crystal, symmetry, case, theory, remark, result
monoclinic hafnium(IV) oxide, P2₁/c, "oxygen-site sulfur, charge +3, spin 1/2, on the O site with 3 Hf at a mean 2.08 Å, about C1 symmetry, nucleus: O with 1 S at 1.98 Å and 3 Hf at 2.12 to 2.20 Å, 1.98 Å from the atom with the most spin", PBEsol on HSE06 geometries, this charge is never the stable one, "¹⁷O isotropic hyperfine coupling constant -28.3 MHz; axial component of the ¹⁷O hyperfine tensor, (A∥ − A_iso)/2 -19.4 MHz; ¹⁷O quadrupole coupling constant -4.34 MHz; Voronoi spin population of the atom 0.126 electrons"
RuAl (ruthenium monoaluminide), Pm3̄m, "vacancy-assisted palladium migration, on the Ru sublattice, in a pair with one Ru vacancy", PBEsol on r2SCAN geometries, the same calculation in r2SCAN missed its lab check, Q at fixed vacancy concentration 2.33 eV
gas-phase ligand exchange IrCp(CO)2 + AlH3 → IrH(CO)2 + AlH2Cp, -, -, PBE0-D3(BJ)//ωB97X-D3(BJ), not checked against measurements; one step's saddle wasn't found in DFT, "TS enthalpy at 298 K relative to separated reactants (singlet pathway, step 1 of 2) 28.8 kJ mol⁻¹"
diamond (carbon), -, aluminum in an interstitial position, DD-RSH-CAM, a lower state may be missing; this method missed its lab check, triple donor level (3+/2+) above E_v 0.85 eV; triple donor level (3+/2+) below E_c 4.70 eV; double donor level (2+/+) above E_v 1.82 eV; double donor level (2+/+) below E_c 3.74 eV; donor level (+/0) above E_v 2.12 eV
clean c(4×4)α-reconstructed GaAs(001) surface, -, "neutral Al atom on Ga's site, 1.28 nm² surface cell", r2SCAN+rVV10, this method missed its lab check, energy of the atom in the outermost layer relative to the ninth layer 0.20 eV; segregation energy from the ninth atomic layer to the third atomic layer (negative if favourable) 0.01 eV; segregation energy from the ninth atomic layer to the fifth atomic layer (negative if favourable) 0.00 eV; segregation energy from the ninth atomic layer to the seventh atomic layer (negative if favourable) 0.00 eV
bare Al(111) surface, -, "surface Al atom (bonded to 9 Al, and to Cl of the adsorbate; 0.2 Å above the adsorbate-free surface's top heavy atom; one of 2 alike) beside intact adsorbed SiH2Cl2, adsorption density 0.91 nm⁻²", r2SCAN ΔSCF on r2SCAN+rVV10 geometries, "its lab check passed, but had no case like this; partly dissociated, with a bond stretched by over 18%; at best metastable, as a reacted form is lower", "Al 2p3/2 BE (vs. E_F, one-point calibration to experiment) 73.06 eV; Al 2p3/2 binding energy shift relative to the substrate peak 0.41 eV; Al 2p3/2 CLS in the initial-state approximation, relative to the substrate peak 0.39 eV; core-hole screening contribution to the Al 2p3/2 BE shift relative to the substrate signal 0.02 eV"
fcc Cu(110) slab with one N adsorbate atom per surface supercell, -, surface area per cell: 108 Å², r2SCAN meta-GGA, not checked against measurements, share of surface-reflected electrons that conserve k∥ 0.49; share of reflected electrons that change band 0.00
a-Si₃N₄, -, "one He atom, at the transition state in the bottleneck of one simulation cell, within a ring of 4 Si and 4 N, centered 1.75 Å from the nearest atom of the unperturbed glass, shortest contact He···N 1.98 Å", r2SCAN+rVV10, a learned potential made the glass, He Bader charge -0.07 e; largest shift in position of a host atom 0.26 angstrom; deformation energy of the glass 0.33 eV